Cohesive energy: theory against experiment

rutile RuO2: calculated: PBE 5.36 eV/atom; the RPA on formation and cohesion (on r2SCAN's orbitals) 4.84 eV/atom; r2SCAN 5.19 eV/atom | measured: 5.02 eV per atom (heats of formation)
Ca(OH)2 (P-3m1): calculated: AFQMC, on the r2SCAN+rVV10 structure 4.46 eV/atom; r2SCAN 4.5 eV/atom; PBE 4.42 eV/atom | measured: 2097.9 kJ/mol, or 4.3487 eV per atom (298.15 K, enthalpy of atomisation at 298 K)
orthorhombic SnCl2 (Pnma): calculated: r2SCAN+rVV10 3.22 eV/atom; r2SCAN 3.09 eV/atom | measured: 207.9 kcal/mol, or 3.005 eV per atom (atomization energy from thermochemical data)
1T-VCl2: calculated: r2SCAN+rVV10 4.29 eV/atom | measured: 3.98 eV per atom (heats of formation)
cubic Na2S: calculated: PBE 2.82 eV/atom; r2SCAN 2.98 eV/atom; RPA, on the r2SCAN structure 2.91 eV/atom | measured: 208 kcal/mol, or 3.01 eV per atom (298 K); 207.4 kcal/mol, or 2.998 eV per atom (antifluorite); 204.7 kcal/mol, or 2.959 eV per atom (experimental atomization energy per formula unit)
OsSe2 (Pa-3): calculated: PBE 4.72 eV/atom; r2SCAN+rVV10 4.95 eV/atom; RPA, on the r2SCAN structure 4.76 eV/atom | measured: 4.42 eV per atom (heats of formation)
diamond (C): calculated: r2SCAN 7.5 eV/atom; AFQMC 7.518 eV/atom; r2SCAN+rVV10 7.64 eV/atom | measured: 7.36 eV per atom (diamond); 170 kcal/mol, or 7.37 eV per atom (diamond, heat of vaporization)